Calculated properties

cubic SnCuLaCa (space group F-43m)
functional: r2SCAN
real part of the dielectric function at 633 nm: 7.9
imaginary part of the dielectric constant at a wavelength of 633 nm: 17

rhombohedral FeV3Ti2 (space group R-3m)
functional: r2SCAN
C11: 248 GPa
C12: 123 GPa
C13: 140 GPa
C33: 232 GPa
C44: 74.6 GPa
C14: 11.1 GPa

monoclinic Ba6P2NBr3 (space group C2/m)
functional: r2SCAN+rVV10
E_hull: 25 meV per atom
crystal binding energy relative to isolated atoms: 4.18 eV atom⁻¹
theoretical density: 4.62 g/cm3

cubic CuCoZrHf (space group F-43m)
functional: r2SCAN
calculated E_gap: 0.00 eV

orthorhombic SnScAgSe3 (space group Cmcm)
functional: r2SCAN
C44: 12.6 GPa
C55: 21.0 GPa
C66: 21.0 GPa

orthorhombic PdMo (space group Pmma)
functional: r2SCAN
V/N: 15.0 Å³/atom

tetragonal Cr2GdLiO8 (space group I-4m2)
functional: r2SCAN
electron effective mass m*: 1.20 m_e

Nb5Au2 (space group I4/mmm)
functional: r2SCAN
bulk modulus: 182 GPa